Simulation summary

| compound | case | functional | remark | mean bond length of Ba [Å] | shortest bond of Ba [Å] | effective coordination number of Ba | largest displacement of Ba from its ideal site [Å] | mean bond length of Sr [Å] | shortest bond of Sr [Å] |
|---|---|---|---|---|---|---|---|---|---|
| 4-formula-unit SrTiO3 perovskite supercell with 3 Ba substituted for Sr | lowest arrangement found, (001) film clamped to the lattice of SrRuO3, space group P4mm | r2SCAN+rVV10 | not checked against measurements; for one orientation of the dopants | 2.806 | 2.753 | 11.8 | 0.10 | 2.770 | 2.693 |
| 4-formula-unit SrTiO3 perovskite supercell with 3 Ba substituted for Sr | lowest arrangement found, (001) film at -1% biaxial strain, space group Pm | r2SCAN+rVV10 | not checked against measurements; functionals give different space groups; for one orientation of the dopants | 2.812 | 2.750 | 11.9 | 0.09 | 2.777 | 2.689 |